Q: What does WC give for the 3C-SiC(110) surface in No. 216 (4.6-Å-thick slab passivated with hydrogen) (remark: doubtful: it includes the strain energy of another functional's geometry)?
A: The excess energy per unit surface area vs. the bulk and free H2 molecules is -0.037 J/m².

Q: What does DFT-LDA give for the ordered Si0.5Ge0.5(11-20) surface in No. 156 (4.0-Å-thick slab passivated with hydrogen)?
A: The excess energy per unit surface area vs. the bulk and free H2 molecules is 0.170 J/m².

Q: What does PET-OMAD-S (machine-learned potential) give for the Ge(111) surface (9.9-Å-thick slab passivated with hydrogen)?
A: The excess energy per unit surface area vs. the bulk and free H2 molecules is 0.278 J/m².

Task: estimate the DFT (PBE) result for the C(10-11) surface in No. 148 (7.1-Å-thick slab passivated with hydrogen) (remark: doubtful: it includes the strain energy of another functional's geometry).
Answer: excess energy per unit surface area vs. the bulk and free H2 molecules -1.606 J/m²

Task: estimate the PET-OMat-S (machine-learned potential) result for the R8 Si(10-11) surface (5.8-Å-thick slab passivated with hydrogen).
Answer: excess energy per unit surface area vs. the bulk and free H2 molecules 0.041 J/m²

Q: What does DFT (PBEsol) give for the (11-20) surface of Si2GeSn in P3m1 (4.1 Å film, hydrogen-capped)?
A: The excess energy per unit surface area vs. the bulk and free H2 molecules is 0.224 J/m².

Task: estimate the PET-MAD-S 1.6 (machine-learned potential) result for the diamond cubic Sn(001) surface (10.0-Å-thick slab passivated with hydrogen).
Answer: excess energy per unit surface area vs. the bulk and free H2 molecules 0.797 J/m²

Task: estimate the DFT (PBE) result for the ordered Sn0.25Si0.25Ge0.5(11-20) surface in No. 160 (8.4-Å-thick slab passivated with hydrogen).
Answer: excess energy per unit surface area vs. the bulk and free H2 molecules 0.240 J/m²

Q: What does MACE-MPA-0 (machine-learned potential) give for the Si3GeSn2(100) surface in No. 119 (6.2-Å-thick slab passivated with hydrogen)?
A: The excess energy per unit surface area vs. the bulk and free H2 molecules is 0.203 J/m².